Computed values

Task: estimate the DFT-PBEsol result for Li6YLuP4 (space group #12) (lattice parameters set to Li6YLuAs4 values).
Answer: lowest optical phonon frequency at Γ (imaginary shown as negative) 78.93 1/cm

Q: What does DFT-PBEsol give for TaAlPt3 (space group Cmcm)?
A: The lowest optical phonon frequency at Γ (imaginary shown as negative) is -37.24 1/cm.